Simulation summary

Calculations on the reaction Si-H + H2S → Si-SH + H2 of one molecule with one Si-H bond in hydrogenated amorphous silicon nitride (SiN:H) with 20% H (modelled as Si44N62H26) (at one 1.47 Å bond picked for a low transition state, with the attacked Si bonded to 1 H and 3 N, and the leaving H to 1 Si, at the transition state) with r²SCAN+rVV10 (remark: the glass is a bond-switching model; other bonds change too) yield a partial-Hessian imaginary frequency (remaining host atoms fixed) of 790 cm^-1, a distance of the departing hydrogen atom from the attacked silicon atom of 1.71 angstrom, a d(Si–S) between the attacked atom and the S from the molecule of 2.43 angstrom, a S(molecule)–H(transferred) distance of 1.86 angstrom and a H···H separation (leaving atom to transferred atom) of 0.91 angstrom.
With r2SCAN, we obtain for nitrogen incorporated in place of oxygen in a low-density amorphous InGaZnO4 network (mass density 5.24 g/cm³) (O site, d(O–Zn) = 2.02, 2.04 Å and d(O–In) = 2.22, 2.23 Å in the defect-free cell, E_F = E_CBM, chemical potentials from ½N2 and ½O2) (remark: a learned potential made the glass; not checked against measurements, and a related check on crystals missed; one site in one model) a formation energy in charge state -1 of 3.82 eV.
With LDA, we obtain for a superlattice of alternating rutile TiO2 and HfO2 layers in the (110) orientation (2 + 1 cation planes per period, relaxed to zero stress, P-1, axes of the ideal rutile cell chosen so that a ≤ b) (remark: not checked against measurements; the rutile cell can't hold a distortion that may lower it) a cell parameter a of 4.651 angstrom, a b lattice parameter of 4.663 angstrom, a lattice parameter c of 3.033 angstrom, a volume per formula unit of 32.88 Å3 and a maximum deviation of the cell angles from 90° of 1.3 deg.
With PBEsol on r²SCAN+rVV10 geometries, we obtain for a free-standing (100) film of 6 cation layers cut from antipolar orthorhombic (Pbca) Hf0.5Zr0.5O2 (indexed on a 10.0 × 5.2 × 5.1 Å cell, Hf and Zr in alternate planes, with 3 H2O taken up on each face per 27 Å² cell) (remark: not checked against measurements) a relative energy ΔE taking the bulk m-phase (P21/c) and isolated H2O at 0 K as zero of -109.6 meV per cation and an E(parent bulk) − E(monoclinic P21/c bulk) of 40.9 meV per cation.
With r2SCAN, we obtain for an O atom (bonded to 1 In and 2 Zn; 3.10 Å from the defect) at an O vacancy holding two H (charge 0; as two H on metals; the missing O was bonded to 2 In and 2 Zn; nearest metals Zn at 1.8 Å, In at 2.2 Å, In at 2.4 Å, Zn at 3.0 Å and Ga at 3.4 Å) in amorphous In-Ga-Zn oxide (In:Ga:Zn = 1:1:2) (remark: such values missed their lab check; a learned potential made the glass) a ¹⁷O quadrupolar coupling constant C_Q of 4.60 MHz and a quadrupole asymmetry parameter η of 0.16.
With r²SCAN + T-matrix and Boltzmann transport, we obtain for S_O in periclase (MgO) (neutral, defect concentration 1 × 10²⁰ cm⁻³) (remark: this method missed its lab check) a mean defect scattering rate of 2 THz phonons of 0.13 ns⁻¹, a mean defect scattering rate of 3 THz phonons of 0.83 ns⁻¹, a mean defect scattering rate of 4 THz phonons of 3.6 ns⁻¹, a mean defect scattering rate of 6 THz phonons of 57 ns⁻¹, a mean defect scattering rate of 8 THz phonons of 200 ns⁻¹ and a mean defect scattering rate of 12 THz phonons of 190 ns⁻¹.
With HSE06 (relaxed in HSE06), we obtain for N on O's site in amorphous In-Ga-Zn oxide (In:Ga:Zn = 1:4:1) (at an O site originally bonded to Ga at 1.82 Å, Ga at 1.83 Å, Zn at 2.02 Å, Fermi level at the conduction band minimum, against ½N2 and ½O2) (remark: a learned potential made the glass; not checked against measurements, and a related check on crystals missed; one site in one model; includes a lasting rearrangement of the glass) a formation energy in charge state +1 of 5.60 eV.
With HSE06 on r²SCAN geometries, we obtain for an extra K atom in amorphous Ga2O3 (Fermi level at mid-gap) (remark: not checked against measurements; a learned potential made the glass) a preferred charge state of 1 e.
With r²SCAN+rVV10, we obtain for HCl adsorbed on Pt(111)-(2×2)-O with 0.25 ML O in fcc hollows (intact molecule, surface coverage 0.94 nm^-2) (remark: at best metastable, as a reacted form is lower in r2SCAN+rVV10) an E_def(surface) of 0.05 eV, a molecular deformation energy on adsorption of 0.01 eV, an interaction term of the adsorption energy, with adsorbate and surface in their deformed geometries of -0.52 eV, a dispersion component of the adsorption energy from the nonlocal correlation functional of -0.21 eV, a zero-point energy change upon adsorption (ΔZPE) of 0.05 eV and an ω_max of the adsorbate (harmonic) of 2714 cm^-1.
With scalar-relativistic Hartree-Fock, we obtain for a free pair of neutral palladium and thallium atoms (ΔE = E_pair − ΣE_atom, lowest electronic state identified) (remark: not checked against measurements) an E_int at R = 0.4 Å of 8291.9 eV, an E_int at R = 0.45 Å of 5787.4 eV, an E_int at R = 0.5 Å of 4166.9 eV, an E_int at R = 0.6 Å of 2320.6 eV, an E_int at R = 0.7 Å of 1342.4 eV and an E_int at R = 0.8 Å of 794.2 eV.
With r2SCAN, we obtain for an O vacancy holding one H in amorphous In2O3 (charge -1, with H bonded to In at 1.76 Å, and 2.83 Å from the nearest O) (remark: a learned potential made the glass; this method's wavenumbers just missed their lab check) a highest harmonic vibrational frequency of H of 1669 cm^-1 and a q_Bader(H) of -0.41 e.
With scalar-relativistic PBE0, we obtain for a free pair of neutral fluorine and platinum atoms (energies in the center-of-mass system, classical scattering by the repulsive branch of the lowest state identified) (remark: not checked against measurements) a diffusion cross-section Q⁽¹⁾ at E = 100 eV of 3.10 Å², a diffusion cross-section Q⁽¹⁾ at E = 300 eV of 1.92 Å², a diffusion cross-section Q⁽¹⁾ at E = 1000 eV of 1.02 Å² and a diffusion cross-section Q⁽¹⁾ at E = 3000 eV of 0.503 Å².
With r²SCAN+rVV10, we obtain for the P21/c monoclinic phase of ZrO2 with Sc dopants on 6.25% of cation sites and Ta co-dopants on 6.25% (relaxed lattice parameters and positions (zero stress), one Zr28Sc2Ta2O64 SQS, no configurational averaging) a CN_eff(O) of 3.4 and an average bond length of O of 2.134 angstrom.
Calculations on the reaction MoO2Cl2 → MoO2Cl* + Cl* at a full inhibitor layer of trichloro(propyl)silane (bound by Si(nPr)Cl3 → SiC3H7* + 3 Cl*; 2.0 per nm²) on bare Mo(110) (1.54 nm² cell) with r²SCAN+rVV10 (remark: the inhibitors move aside, over an unknown barrier) yield a min of the two reacting Mo-Cl distances at the TS of 2.93 angstrom, a longer reacting Mo-Cl distance at the transition state of 3.51 angstrom and a reacting Mo–Mo distance in the transition state of 3.84 angstrom.
With r²SCAN+rVV10//rev-vdW-DF2, we obtain for the reaction RhCp(CO)2* + O* → RhCp(CO)* + CO2* on Rh(111) precovered with 5.1 O per nm² (in-plane cell area 1.57 nm²) (remark: the same calculation in rev-vdW-DF2 missed its lab check on clean surfaces' barriers; the barrier may be too high, as the path starts above the reactants' lowest state; the slab's lower magnetic state isn't used; the clean surface's cell may differ in width) an E_TS(covered) − E_TS(clean), both relative to the gas phase of 1.02 eV.
Calculations on the reaction Al(EtCp)I2* → AlI2* + (EtCp)* on Al/Co-terminated CoAl(110) with RPBE//rev-vdW-DF2 (remark: the program warned about an electronic state; the barrier may be far too high, as the path may not begin at the reactant's lowest pose) yield a transition-state energy relative to the gas-phase reactant of -0.30 eV.
With LDA on r²SCAN+rVV10 geometries, we obtain for Mg in place of Al paired with Hf in place of Al at the 180° domain wall on (10-10) in wurtzite AlN (the zigzag inversion boundary IDB*, charge 0, defect at (0.333, 0.667, 0) and (-0.333, 0.333, -0.5) of the non-polar parent's cell, one defect per 93 Å² of wall) (remark: not checked against measurements) a defect–domain-wall binding energy (positive = attractive) of 0.051 eV and an absolute domain-to-domain energy difference of the defect of 0.072 eV.
Calculations on F on O's site next to interstitial H in ZrSiO4 (I41/amd) (in its lowest form at each charge) with DD-r²SCAN (remark: not checked against measurements) yield a (0/−) CTL above the VBM of 6.74 eV, a pressure coefficient of ε(0/-1) − E_V of 25 meV/GPa and a ∂(E_CBM − ε(0/-1))/∂P of 2 meV/GPa.
Calculations on the gas-phase reaction SiFCl3 → SiCl3 + F with a collision-limit estimate on ωB97M-V//PBE0-D3(BJ) (remark: not checked against measurements) yield a common logarithm of an upper bound on the high-pressure-limit rate constant in s⁻¹ at 200 °C of -53.4, a common logarithm of an upper bound on the high-pressure-limit rate constant in s⁻¹ at 300 °C of -41.0 and a common logarithm of an upper bound on the high-pressure-limit rate constant in s⁻¹ at 400 °C of -32.3.
Calculations on the reaction AlMe2(OiPr) → AlMe(OiPr)* + Me* (AlMe2(OiPr) = isopropoxodimethylaluminium) on pristine W(110) (A = 1.13 nm² per cell) with optB88-vdW//r²SCAN+rVV10 (remark: r2SCAN+rVV10 missed its lab check on barriers; an unconfirmed saddle) yield an activation barrier from the adsorbed state of 0.04 eV and a transition-state energy referenced to the reactants at infinite separation of -2.54 eV.
Calculations on an Ag atom dissolved interstitially in amorphous Na2Si2O5 (q = -1, E_F = E_g/2 above the VBM, average of the lowest-energy sites of all cells) with DD-PBE0 on r²SCAN geometries (remark: not checked against measurements; a learned potential made the glass) yield a solution energy relative to a free Ag atom of 2.29 eV.
With PBEsol ΔSCF on r²SCAN+rVV10 geometries, we obtain for a C atom (bonded to 3 H and Si; one of 2 alike) of intact adsorbed SiMe2(NMe2)2 on bare Ru(0001) surface (adsorption density 0.99 nm⁻²) (remark: its lab check passed, but had no case like this; the hole is probably overscreened in this small cell) a C 1s core-level binding energy relative to E_F (calibrated against one experimental peak) of 284.42 eV.
Calculations on an N atom (in a molecule with no bond to the surface; bonded to H, C and Si) of intact adsorbed SiH2(NHtBu)2 on amorphous SiO2 with 4.1 OH groups/nm² (adsorption density 0.69 nm⁻²) with HSE06 ΔSCF on r²SCAN+rVV10 geometries (remark: its lab check passed, but had no case like this; one small patch, and a learned potential made the glass; the surface is metastable, as it has a lower form) yield a N 1s core ionization energy (relative to the vacuum level of the surface with no adsorbate, calibrated using one experimental peak) of 403.42 eV.
With r2SCAN, we obtain for the Ti-B pair (Ti on Al's site and interstitial B) in Al (Fm-3m) (separated by 3.18 Å, 3 host atoms adjacent to both, 6 Al around B, 108-site supercell) an excess relaxation volume of the pair over the two separated defects combined of -0.7 Å3, a maximum host-atom displacement of 0.23 angstrom, a net Bader charge of titanium of 0.94 e, a minimum Ti-Al distance of 2.82 angstrom, a displacement of Ti from the ideal lattice site of 0.07 angstrom and a net Bader charge of boron of -3.57 e.
Calculations on a surface Si atom (bonded to Si and 2 Ge, and to Ru of the adsorbate; 0.2 Å above the adsorbate-free surface's top heavy atom) beside reacted (benzene)(1,3-cyclohexadiene)ruthenium (turned into C12H15Ru (with H from the slab, on Si)) on Si0.5Ge0.5(100)-2×1 with 1 ML of H (one on every dimer atom) (adsorption density 0.82 nm⁻²) with PBEsol ΔSCF on r²SCAN+rVV10 geometries (remark: its lab check passed, but had no case like this; one random arrangement of the alloy; other products may be lower) yield a Si 2p3/2 core ionization energy (relative to the vacuum level of the surface with no adsorbate, calibrated using one experimental peak) of 104.22 eV and a Si 2p3/2 binding energy shift relative to the substrate peak of 0.14 eV.
With PBEsol, we obtain for [1-210]-tilt (10-11) symmetric grain boundary in hexagonal close-packed zirconium (remark: the same calculation in r2SCAN missed its lab check; sensitive to the k-points) a specific grain boundary energy of 0.091 J m⁻².
With PBEsol on r²SCAN+rVV10 geometries, we obtain for N-for-O substitution at the (100)-plane 180° ferroelectric domain wall in o-phase (Pca2_1) Hf0.5Zr0.5O2 (charge state -1, 4-fold O site, defect position (0.25, 0.25, 0.25) in the cell of the nonpolar parent phase, alternating cation layers along c, tetragonal pattern and polar-layer registry preserved, 1 defect/51 Å² of wall) (remark: not checked against measurements; the fixed cell favours places midway through a step; uncorrected for its images' field, which can attract the wall) a defect–domain-wall binding energy (positive = attractive) of -0.018 eV.
Calculations on tetrakis(dimethylamido)hafnium adsorbed on a full inhibitor layer of butylphosphonic acid (bound by BuPO3H2 + OH* → PC4H10O3* + H2O; 4.7 per nm²), less one molecule per cell, on amorphous Ta2O5 with 4.7 OH/nm² (A = 1.27 nm² per cell) with rev-vdW-DF2//r²SCAN+rVV10 (remark: not checked against measurements; one patch of a glass that a learned potential made; the reference layer relaxed to a lower form; the slab has a lower form) yield an adsorption energy of the intact molecule, negative when bound of -0.72 eV.
With r2SCAN, we obtain for wurtzite AlN with In on 25% of the cation sites, with the dopants filling adjacent basal planes in turn (stress-free, Al36In12N48 cell) an ε_⊥(0) relative to c at fixed strain of 8.99 and a static dielectric constant along c at fixed strain of 9.78.
With r²SCAN-D4/SMD//B3LYP-D4, we obtain for the aqueous Si(OSiH3)F2-OSiH3 + HF + H3O⁺ reaction (Si–O cleavage, SiO2 cluster model) (explicit solvation by 3 extra waters, 1 molar etchant in preassociated form, associative channel) (remark: this method missed its lab check) a Gibbs energy change ΔG for forming the prereaction complex from the separated reactants at 25 °C of 33.3 kJ mol⁻¹, a Gibbs free energy difference ΔG at 25 °C of transition state 1 (Si-F formation accompanied by H transfer) with respect to the sum of the isolated reactants of 47.6 kJ mol⁻¹, a Gibbs free energy of the first intermediate (adduct) relative to the separated reactants at 25 °C of 40.6 kJ mol⁻¹, a relative Gibbs energy of TS2 (hydrogen transfer, 25 °C, separated reactants as zero) of 39.4 kJ mol⁻¹, a ΔG(separated reactants → adduct Int2) at 25 °C of 42.0 kJ mol⁻¹ and a Gibbs energy ΔG of the Si–O bond-breaking transition state TS3 at 25 °C referenced to infinitely separated reactants of 50.1 kJ mol⁻¹.
With CCSD(T)//ωB97X-D3(BJ), we obtain for the gas-phase dissociative electron attachment e⁻ + GeMeI2 → GeMeI⁻ + I (remark: not checked against measurements) a 0 K thermochemical threshold energy of 0.10 eV.
With PBEsol on rescaled r²SCAN geometries, we obtain for a free-standing 0.43 nm diameter [2-1-10] nanowire of WC (P-6m2) (modeled as a periodic W2C2 cell of 4 atoms) (remark: not checked against measurements; partly reconstructed from the ideal cut) an energy per atom relative to the bulk crystal at 0 K of 2.663 eV per atom and an energy relative to bulk, normalised to the nominal surface area (T = 0 K) of 4.40 J m⁻².